Computed values

When CNTi₂ in No. 25 (+0.8% [010] uniaxial strain) is calculated with DFT-PBEsol, the density of states within about 0.2 eV of the Fermi level is 0.752 states/eV per atom, the mean Fermi velocity is 2.290 10⁵ m/s, the energy relative to the unstrained cell is 0.857 meV/atom and the uniaxial stress, positive in tension is 3.185 GPa.

We ran DFT-PBE on MoSi₆W₂ in No. 12 (biaxial ε∥ = -1.5%, (001) plane) and found that its density of states within about 0.2 eV of the Fermi level is 0.090 states/eV per atom, its energy relative to the unstrained cell is 10.22 meV/atom and its mean in-plane stress, positive in tension is -8.091 GPa.

When NbO₆Pb₂Zr in No. 123 (-1.5% [110] uniaxial strain) is calculated with LAK, the density of states within about 0.2 eV of the Fermi level is 0.337 states/eV per atom.

We ran DFT-PBEsol on CaMg₃ in No. 225 and found that its density of states within about 0.2 eV of the Fermi level is 0.558 states/eV per atom and its mean Fermi velocity is 6.361 10⁵ m/s.

When Ca₂LiO₆Os in No. 225 is calculated with r2SCAN+SOC, the density of states within about 0.2 eV of the Fermi level is 0.442 states/eV per atom.

We ran DFT-PBEsol on SnMgTe2 in R-3m (at 3 GPa) (remark: doubtful) and found that its density of states within about 0.2 eV of the Fermi level is 0.068 states/eV per atom.

When HfSiTe in P4/nmm (-1.5% uniaxial strain along [110]) is calculated with DFT (LDA), the density of states within about 0.2 eV of the Fermi level is 0.194 states/eV per atom.

We ran DFT-PBEsol on Ag₂Na in No. 227 and found that its density of states within about 0.2 eV of the Fermi level is 0.270 states/eV per atom.

We ran DFT-PBE on LiAu3 in Pm-3m (on the lattice of NiAu3) (remark: doubtful) and found that its density of states within about 0.2 eV of the Fermi level is 0.288 states/eV per atom and its mean Fermi velocity is 7.377 10⁵ m/s.

We ran DFT-r2SCAN on face-centered cubic palladium and found that its density of states within about 0.2 eV of the Fermi level is 2.136 states/eV per atom and its mean Fermi velocity is 2.799 10⁵ m/s.

We ran DFT-PBE on a sheet of HfTiSSe3 (remark: doubtful) and found that its density of states within about 0.2 eV of the Fermi level is 0.119 states/eV per atom.

We ran DFT-PBEsol on CaPPb₂Sb in No. 156 (at the lattice parameters of CaCd₂PSb) and found that its density of states within about 0.2 eV of the Fermi level is 0.339 states/eV per atom, its elastic constant C11 is 71.81 GPa, its elastic constant C12 is 66.11 GPa, its elastic constant C13 is 93.86 GPa, its elastic constant C33 is 57.00 GPa and its elastic constant C44 is 16.18 GPa.